DFT results

At the HSE06 + SOC level, Ba2ZnSbN (P21/m) shows a undoped Seebeck coefficient with scattering by density of states (600 K) of 724 μV/K and a undoped Seebeck coefficient with scattering by density of states (900 K) of 506 μV/K.
According to r2SCAN + SOC, AgCuAl2Te4 (I-42m) (remark: The undoped crystal's own electrons and holes change the coefficient by 10 μV/K or more up to 10¹⁸ per cm³ at 900 K, and the second set's often at heavier doping and lower temperature too. Those values hang on the gap, and on giving electrons and holes the same relaxation time. r2SCAN usually makes a gap too narrow. HSE06 gives these bands a gap of 1.30 eV) has a undoped Seebeck coefficient with scattering by density of states (600 K) of -642 μV/K and a undoped Seebeck coefficient with scattering by density of states (900 K) of -437 μV/K.
At the r2SCAN + SOC level, SnI2 (C2/m) shows a undoped Seebeck coefficient with scattering by density of states (900 K) of -681 μV/K.
At the r2SCAN + SOC level, Ba2Ca3Bi4 (P21/c) (remark: The undoped crystal's own electrons and holes change the coefficient by 10 μV/K or more up to 10¹⁸ per cm³ at 300 K, up to 10¹⁹ at 600 K and up to 10²⁰ at 900 K, and the second set's often at heavier doping and lower temperature too. Those values hang on the gap, and on giving electrons and holes the same relaxation time. r2SCAN usually makes a gap too narrow. HSE06 gives these bands a gap of 0.31 eV) shows a undoped Seebeck coefficient with scattering by density of states (300 K) of 311 μV/K, a undoped Seebeck coefficient with scattering by density of states (600 K) of 212 μV/K and a undoped Seebeck coefficient with scattering by density of states (900 K) of 159 μV/K.
According to r2SCAN + SOC, hexagonal BaZrSe3 (P63/mmc) (remark: The undoped crystal's own electrons and holes change the coefficient by 10 μV/K or more up to 10¹⁹ per cm³ at 300 K, up to 10²⁰ at 600 K and up to 10²⁰ at 900 K, and the second set's often at heavier doping and lower temperature too. Those values hang on the gap, and on giving electrons and holes the same relaxation time. r2SCAN can close a real gap. HSE06 gives these bands a gap of 0.02 eV) has a undoped Seebeck coefficient with scattering by density of states (300 K) of -1 μV/K, a undoped Seebeck coefficient with scattering by density of states (600 K) of -41 μV/K and a undoped Seebeck coefficient with scattering by density of states (900 K) of -59 μV/K.
According to r2SCAN + SOC, CuSbAs2 (I-42d) (remark: The undoped crystal's own electrons and holes change the coefficient by 10 μV/K or more up to 10²⁰ per cm³ at 300 K, up to 10²⁰ at 600 K and up to 10²¹ at 900 K, and the second set's often at heavier doping and lower temperature too. Those values hang on the overlap, and on giving electrons and holes the same relaxation time. r2SCAN can close a real gap. HSE06 gives these bands no gap) has a undoped Seebeck coefficient with scattering by density of states (300 K) of 1 μV/K, a undoped Seebeck coefficient with scattering by density of states (600 K) of 9 μV/K and a undoped Seebeck coefficient with scattering by density of states (900 K) of 18 μV/K.
According to r2SCAN + SOC, Ba5Bi2OSe (P4/mmm) (remark: The undoped crystal's own electrons and holes change the coefficient by 10 μV/K or more up to 10¹⁸ per cm³ at 600 K and up to 10¹⁹ at 900 K, and the second set's often at heavier doping and lower temperature too. Those values hang on the gap, and on giving electrons and holes the same relaxation time. r2SCAN usually makes a gap too narrow. HSE06 gives these bands a gap of 0.44 eV) has a undoped Seebeck coefficient with scattering by density of states (300 K) of 129 μV/K, a undoped Seebeck coefficient with scattering by density of states (600 K) of 99 μV/K and a undoped Seebeck coefficient with scattering by density of states (900 K) of 101 μV/K.
According to r2SCAN + SOC, CuAu-ordered CuInTe2 (P-4m2) (remark: The undoped crystal's own electrons and holes change the coefficient by 10 μV/K or more up to 10¹⁸ per cm³ at 300 K, up to 10¹⁹ at 600 K and up to 10²⁰ at 900 K, and the second set's often at heavier doping and lower temperature too. Those values, of which some even have their sign reversed, hang on the gap, and on giving electrons and holes the same relaxation time. r2SCAN usually makes a gap too narrow. HSE06 gives these bands a gap of 0.63 eV) has a undoped Seebeck coefficient with scattering by density of states (300 K) of -315 μV/K, a undoped Seebeck coefficient with scattering by density of states (600 K) of -189 μV/K and a undoped Seebeck coefficient with scattering by density of states (900 K) of -154 μV/K.
According to HSE06, PrRh3C (Pm-3m) has a undoped Seebeck coefficient with scattering by density of states (300 K) of 4 μV/K, a undoped Seebeck coefficient with scattering by density of states (600 K) of 8 μV/K and a undoped Seebeck coefficient with scattering by density of states (900 K) of 13 μV/K.
At the r2SCAN + SOC level, SrCaMg2Sn2 (P3m1) (remark: The undoped crystal's own electrons and holes change the coefficient by 10 μV/K or more up to 10²⁰ per cm³ at 300 K, up to 10²⁰ at 600 K and up to 10²⁰ at 900 K, and the second set's often at heavier doping and lower temperature too. Those values, of which some even have their sign reversed, hang on the overlap, and on giving electrons and holes the same relaxation time. r2SCAN can close a real gap. HSE06 gives these bands no gap) shows a undoped Seebeck coefficient with scattering by density of states (300 K) of -15 μV/K, a undoped Seebeck coefficient with scattering by density of states (600 K) of -19 μV/K and a undoped Seebeck coefficient with scattering by density of states (900 K) of -22 μV/K.
At the HSE06 + SOC level, SrZnAsF (P4/nmm) shows a undoped Seebeck coefficient with scattering by density of states (900 K) of -731 μV/K.
According to HSE06 + SOC, alpha-SnSe (Pnma) has a undoped Seebeck coefficient with scattering by density of states (600 K) of -689 μV/K and a undoped Seebeck coefficient with scattering by density of states (900 K) of -463 μV/K.